DFT-r2SCAN run on monoclinic Sn2Ge4SeTe5 (Pm) finished: lattice constant a = 4.545 Å, lattice constant b = 4.238 Å, lattice constant c = 18.49 Å
DFT-HSE06 run on orthorhombic ordered W0.5Mo0.5SSe (Pmm2), I atom occupying a S lattice site (IS) (next to 1 Mo and 2 W), 1-in-8 replacement (remark: doubtful: it includes the strain energy of another functional's geometry) finished: substitution energy = 2.46 eV